zirconium oxide sulfide (P213) was studied in r²SCAN + SOC, where its valence-band spin-orbit splitting ΔSO equals 0.11 eV, its magnitude of the valence-band spin splitting equals 0.00 meV and its conduction-electron spin splitting equals 23 meV. Within r²SCAN + SOC, Y3SeBr7 (P3m1) is found to have a valence-band spin-orbit splitting ΔSO of 0.39 eV, a magnitude of the valence-band spin splitting of 26 meV, a k-linear spin-splitting coefficient of the valence band of 0.20 eV Å and a conduction-electron spin splitting of 0.00 meV.